Computed values

r²SCAN predicts that a neutral gold-on-yttrium antisite in Y₂Pt₃AuAl₄ in P-4m2 (30 atoms per supercell) has a mean outward shift of the defect site's first shell of neighbours of -0.016 Å and a largest shift of a host atom of 0.073 Å.
r2SCAN+rVV10 gives a neutral H vacancy (site 2 of 4) in H4MnPO5F in P-1 (24-atom cell) a mean outward shift of the defect site's first shell of neighbours of 0.036 Å and a largest shift of a host atom of 0.906 Å.
r²SCAN gives a neutral indium vacancy defect (site 2 of 3) in Ca₂RhIn₈ in P4/mmm (33 atoms per supercell) a mean outward shift of the defect site's first shell of neighbours of -0.035 Å and a largest shift of a host atom of 0.093 Å.
r²SCAN predicts that a neutral iron vacancy defect (next to 4 Co and 4 Fe) in Fe₃Co₂ in I4/mmm (25 atoms per supercell) has a mean outward shift of the defect site's first shell of neighbours of -0.045 Å and a largest shift of a host atom of 0.068 Å.
r²SCAN predicts that a neutral rubidium vacancy defect (10-fold site) in Rb₂As₃ in Fmmm (30 atoms per supercell) has a mean outward shift of the defect site's first shell of neighbours of 0.046 Å and a largest shift of a host atom of 0.151 Å.
r²SCAN predicts that a neutral Al-on-Se antisite in AlSeO4F in P-1 (28-atom cell) has a mean outward shift of the defect site's first shell of neighbours of 0.069 Å and a largest shift of a host atom of 0.255 Å.
r²SCAN gives a neutral cadmium vacancy defect (site 2 of 2) in Cd₂HgSe₃ in R3 (24 atoms per supercell) a mean outward shift of the defect site's first shell of neighbours of -0.146 Å and a largest shift of a host atom of 0.166 Å.
r²SCAN predicts that a neutral lutetium vacancy defect in Lu₂Ge₂O₇ in C2/m (33 atoms per supercell) has a mean outward shift of the defect site's first shell of neighbours of 0.250 Å and a largest shift of a host atom of 0.443 Å.